Simulation summary

Calculations on RbTiNbO$_{5}$ (space group Pnma) with r2SCAN meta-GGA yield an electric field gradient V$_{zz}$ at Rb of 2.19 ×10²¹ V/m², an asymmetry parameter of the electric field gradient at Rb of 0.72, an unsigned quadrupole coupling constant (QCC) of Rb of 7.06 MHz, a highest NQR transition frequency for Rb of 3.82 MHz, an electric field gradient V$_{zz}$ at Ti of -0.93 ×10²¹ V/m² and an asymmetry parameter of the electric field gradient at Ti of 0.95.
With r2SCAN meta-GGA, we obtain for Mo$_{2}$Cu$_{3}$Ga$_{8}$ (space group I-43d) an electric field gradient V$_{zz}$ at Mo of -0.95 ×10²¹ V/m², an asymmetry parameter of the electric field gradient at Mo of 0.00, an unsigned quadrupole coupling constant (QCC) of Mo of 0.506 MHz, a highest NQR transition frequency for Mo of 0.152 MHz, an electric field gradient V$_{zz}$ at Cu of -6.79 ×10²¹ V/m² and an asymmetry parameter of the electric field gradient at Cu of 0.09.
Calculations on RbSb$_{4}$F$_{13}$ (space group I4/m) with r2SCAN+rVV10 yield an electric field gradient V$_{zz}$ at Rb of -3.07 ×10²¹ V/m², an asymmetry parameter of the electric field gradient at Rb of 0.00, an unsigned quadrupole coupling constant (QCC) of Rb of 9.90 MHz, a highest NQR transition frequency for Rb of 4.95 MHz, an electric field gradient V$_{zz}$ at Sb of -37.5 ×10²¹ V/m² and an asymmetry parameter of the electric field gradient at Sb of 0.14.
With r2SCAN meta-GGA, we obtain for AuSiAs (space group C2) an electric field gradient V$_{zz}$ at Si of 2.60 ×10²¹ V/m², an asymmetry parameter of the electric field gradient at Si of 0.11, an electric field gradient V$_{zz}$ at As of 12.5 ×10²¹ V/m², an asymmetry parameter of the electric field gradient at As of 0.14, an unsigned quadrupole coupling constant (QCC) of As of 94.3 MHz and a highest NQR transition frequency for As of 47.3 MHz.